Calculated properties

When Ta2Rh5Ge in Pbam, #55 is calculated with r²SCAN, the mean Bader charge (Ta) is 1.57 e, the mean Bader charge (Rh) is -0.68 e and the mean Bader charge (Ge) is 0.26 e. We ran r²SCAN on Sc2RhIr in P4/mmm, #123 and found that its mean Bader charge (Sc) is 1.61 e, its mean Bader charge (Rh) is -1.48 e and its mean Bader charge (Ir) is -1.73 e. When AgScS2 in R-3m, #166 is calculated with r²SCAN, the gap slope with pressure is -69.6 meV/GPa, the calculated gap slope with log volume is 4.01 eV, the calculated least direct gap slope with log volume is 3.74 eV and the hydrostatic bulk modulus is 57.5 GPa. We ran r²SCAN+rVV10 on Rb3PaPu2Se6 in C2/m, #12 and found that its magnetic moment is 1.00 μB/atom. When Hf6Ni2N in C2/m, #12 is calculated with r²SCAN, the unscreened plasma energy of free electrons is 2.71 eV, the least unscreened plasma energy over polarisations is 1.88 eV, the lowest plasmon is 17.41 eV, the plasmonic quality −ε1/ε2 at 633 nm is 0.08, the sunlight absorbed by an opaque piece is 44 % and the daylight through a 10 nm film is 26 %. We ran r²SCAN+rVV10 on C11H8IN3O in P-1, #2 and found that its electrons per atom (filled shells, C 2p) is 2.6, its band centre from the valence band top (filled shells, C 2p) is -5.28 eV, its electrons per atom (filled shells, H 1s) is 0.6, its band centre from the valence band top (filled shells, H 1s) is -6.41 eV, its electrons per atom (filled shells, O 2p) is 4.6 and its band centre from the valence band top (filled shells, O 2p) is -3.52 eV. We ran r²SCAN on V5Ru6In in Immm, #71 and found that its resistivity times mean free path along worst axis is 19.7 ×10⁻¹⁶ Ω m² and its spin polarisation of current is 42 %. When Pd6AgAl in P4/mmm, #123 is calculated with r²SCAN, the resistivity times mean free path along worst axis is 8.93 ×10⁻¹⁶ Ω m². When K2Cr2TiSe6 in C2/m is calculated with HSE, the calculated least direct gap is 1.37 eV. We ran r²SCAN+rVV10 on SeS in P2_12_12_1, #19 and found that its shear modulus is 8.1 GPa, its Young's modulus is 20.0 GPa, its Poisson ratio is 0.24, its density is 3.52 g/cm³, its hydrostatic bulk modulus is 12.6 GPa and its universal anisotropy index is 0.54. Measurements on SeS (phase not stated) find a density of 3.29 g/cm³. When Ti6GaC in R-3, #148 is calculated with r²SCAN, the plasma frequency is 2.06 eV, the rms Fermi velocity is 2.09 ×10⁵ m/s, the resistivity times mean free path is 26.1 ×10⁻¹⁶ Ω m², the lowest plasma frequency is 1.94 eV, the highest plasma frequency is 2.29 eV and the resistivity times mean free path along best axis is 21.5 ×10⁻¹⁶ Ω m². We ran r²SCAN+U on MgCo2V2O8 in C2/m, #12 and found that its elastic constant (C44) is 55.8 GPa, its elastic constant (C55) is 59.6 GPa, its elastic constant (C66) is 71.9 GPa, its elastic constant (C15) is -9.1 GPa, its elastic constant (C25) is -1.3 GPa and its elastic constant (C35) is -8.8 GPa.